Computed values

Within r2SCAN+rVV10 with HSE06 band edges, R-3m La2GeI2(0001) on C2/m As2Te3(001) is found to have a band offset VBM(La2GeI2) − VBM(As2Te3) of -0.251 eV and a band offset CBM(La2GeI2) − CBM(As2Te3) of -0.280 eV.
P42/mnm RuIn3(101) on P42/mnm SnO2(110) was studied in r2SCAN+rVV10 with HSE06 band edges, where its band offset VBM(RuIn3) − VBM(SnO2) equals 2.76 eV and its band offset CBM(RuIn3) − CBM(SnO2) equals 0.463 eV.
a Fm-3m SrO(100)/R-3c Cr2O3(01-12) stack was studied in r2SCAN+rVV10 with HSE06 band edges, where its band offset VBM(SrO) − VBM(Cr2O3) equals -0.796 eV and its band offset CBM(SrO) − CBM(Cr2O3) equals -0.566 eV.
Within r2SCAN+rVV10 with HSE06 band edges, a P63/mmc SrIn2P2(0001)/P42/nmc Zn3P2(101) stack is found to have a band offset VBM(SrIn2P2) − VBM(Zn3P2) of 0.350 eV and a band offset CBM(SrIn2P2) − CBM(Zn3P2) of 0.181 eV.